Calculated properties

PBEsol run on ThCr2Si2-type BaRh2As2 (No. 139), +1% uniaxial strain along [100] finished: density of states within about 0.2 eV of the Fermi energy = 0.673 states/eV per atom, ΔE vs. the undeformed cell = 0.747 meV/atom, uniaxial stress (tension positive) = 1.126 GPa
PBE run on Cd3SSeTe (No. 8) finished: ΔHf = -0.56 eV/atom
r²SCAN run on MoFe (Cmmm) finished: density of states within about 0.4 eV of the Fermi energy = 0.708 states/eV per atom, highest spin moment of any atom = 2.540 μB
revPBE run on VWO5 (vanadium tungsten oxide) (No. 107), on the lattice of HfWO5 finished: calculated Eg = 0.00 eV